Compound	Symmetry	Theory	Field gradient Vzz (O) [×10²¹ V/m²]	Field gradient's asymmetry (O)	Quadrupole coupling size (O) [MHz]	Highest NQR line (O) [MHz]
C11H12N2O	P2_1, monoclinic	r2SCAN+rVV10	-15.2	0.20	9.42	2.80